First-principles data

PET-OMat-S (machine-learned potential) run on AuIn3 [#12] (remark: doubtful) finished: cell volume per atom = 26 Å^3/atom
PBE+D3(BJ) run on ReS8Ti3 [#25] finished: cell volume per atom = 18 Å^3/atom